Calculations on LiY3Si2O8F2 [C2/c] with DFT (r2SCAN) yield an electric field gradient Vzz at F of 3.33 ×10²¹ V/m² and a F-site field-gradient asymmetry parameter of 0.52.
Calculations on Pb2Cu(OH)2Cl3 [I41/acd] with r2SCAN+rVV10 yield an electric field gradient Vzz at O of 9.72 ×10²¹ V/m², an O-site field-gradient asymmetry parameter of 0.07, a modulus of the oxygen nuclear quadrupole coupling e²Qq/h of 6.02 MHz, a highest nuclear quadrupole resonance frequency of oxygen of 1.80 MHz, an electric field gradient Vzz at H of 4.04 ×10²¹ V/m² and a H-site field-gradient asymmetry parameter of 0.00.
Calculations on AgCu3Cr4O12 [Im-3] with r2SCAN+U yield an electric field gradient Vzz at Ag of 1.17 ×10²¹ V/m², an Ag-site field-gradient asymmetry parameter of 0.89, an electric field gradient Vzz at Cu of -13.3 ×10²¹ V/m², a Cu-site field-gradient asymmetry parameter of 0.13, a modulus of the copper nuclear quadrupole coupling e²Qq/h of 70.9 MHz and a highest nuclear quadrupole resonance frequency of copper of 35.5 MHz.
With DFT (r2SCAN), we obtain for SrPd2Si2 [P4/nmm] an electric field gradient Vzz at Sr of 1.40 ×10²¹ V/m², a Sr-site field-gradient asymmetry parameter of 0.00, a modulus of the strontium nuclear quadrupole coupling e²Qq/h of 10.3 MHz and a highest nuclear quadrupole resonance frequency of strontium of 1.72 MHz.
With r2SCAN+rVV10, we obtain for (H3O)UVO6 [P21/c] an electric field gradient Vzz at U of 89.7 ×10²¹ V/m², a U-site field-gradient asymmetry parameter of 0.41, an electric field gradient Vzz at V of 1.07 ×10²¹ V/m², a V-site field-gradient asymmetry parameter of 0.52, a modulus of the vanadium nuclear quadrupole coupling e²Qq/h of 1.35 MHz and a highest nuclear quadrupole resonance frequency of vanadium of 0.281 MHz.
Calculations on La3Ni2Rh2Si4 [Immm] with DFT (r2SCAN) yield an electric field gradient Vzz at Ni of 0.94 ×10²¹ V/m², a Ni-site field-gradient asymmetry parameter of 0.07, a modulus of the nickel nuclear quadrupole coupling e²Qq/h of 3.69 MHz, a highest nuclear quadrupole resonance frequency of nickel of 1.85 MHz, an electric field gradient Vzz at Rh of 13.9 ×10²¹ V/m² and a Rh-site field-gradient asymmetry parameter of 0.18.
With DFT (r2SCAN), we obtain for SrAu2GaGe [P4/nmm] an electric field gradient Vzz at Sr of 1.42 ×10²¹ V/m², a Sr-site field-gradient asymmetry parameter of 0.00, a modulus of the strontium nuclear quadrupole coupling e²Qq/h of 10.5 MHz, a highest nuclear quadrupole resonance frequency of strontium of 1.75 MHz, an electric field gradient Vzz at Ga of -2.11 ×10²¹ V/m² and a Ga-site field-gradient asymmetry parameter of 0.00.
Calculations on TaRhCu [Ama2] with DFT (r2SCAN) yield an electric field gradient Vzz at Cu of -0.66 ×10²¹ V/m², a Cu-site field-gradient asymmetry parameter of 0.36, a modulus of the copper nuclear quadrupole coupling e²Qq/h of 3.49 MHz and a highest nuclear quadrupole resonance frequency of copper of 1.78 MHz.